{"formula": "orthorhombic Li2Ti2(PO4)3", "sg": "Pbcn, no. 60", "xc": "r²SCAN+U", "Curie Weiss temperature [K]": 183}
{"formula": "monoclinic NaLuAs2O7", "sg": "C2, no. 5", "xc": "r2SCAN meta-GGA", "volume [Å³ per atom]": 14.0}
{"formula": "monoclinic CrNpOS2", "sg": "C2/m, no. 12", "xc": "r2SCAN meta-GGA", "states at the Fermi level per eV per atom of its element (Cr 3d)": 0.009, "states at the Fermi level per eV per atom of its element (Np 6d)": 0.002, "states at the Fermi level per eV per atom of its element (Np 5f)": 0.12, "states at the Fermi level per eV per atom of its element (O 2p)": 0.007, "states at the Fermi level per eV per atom of its element (S 3p)": 0.004}
{"formula": "MnRhBi3", "sg": "Cmmm", "xc": "r²SCAN+rVV10", "electrons per atom (filled shells, Bi 6p)": 3.2, "band centre from the Fermi level (filled shells, Bi 6p) [eV]": -3.03}
{"formula": "SrPdAu2", "sg": "R-3m", "xc": "r2SCAN meta-GGA", "elastic constant (C11) [GPa]": 139, "elastic constant (C12) [GPa]": 77.0, "elastic constant (C13) [GPa]": 70.1, "elastic constant (C33) [GPa]": 157, "elastic constant (C44) [GPa]": 33.7, "elastic constant (C14) [GPa]": 5.6}
{"formula": "orthorhombic NbV6Mo5", "sg": "Cmmm, no. 65", "xc": "r2SCAN meta-GGA", "states at the Fermi level [per eV per atom]": 0.87}
{"formula": "Ba2PbAsP", "sg": "P21/m", "xc": "r²SCAN+rVV10", "formation energy [eV per atom]": -0.99}
{"formula": "hexagonal ScHf2Al6", "sg": "P6/mmm, no. 191", "xc": "r2SCAN meta-GGA", "mean interband ε2 from 800 to 2500 nm": 23}